Calculated properties

trigonal S2 Se1 Sr3 (P-3m1, no. 164), hole transport / r²SCAN+SOC / Seebeck coefficient at 600 K (doping 1e+18 per cm³) 612 μV/K / Seebeck coefficient at 600 K (doping 1e+19 per cm³) 416 μV/K / Seebeck coefficient at 600 K (doping 1e+20 per cm³) 231 μV/K / Seebeck coefficient at 600 K (doping 1e+21 per cm³) 92 μV/K